Within r2SCAN, Cu$_{11}$Sc$_{13}$B$_2$O$_{26}$ (P1, No. 1) (pair in the close arrangement) is found to have a shortest distance between the two B atoms of 3.831 Å.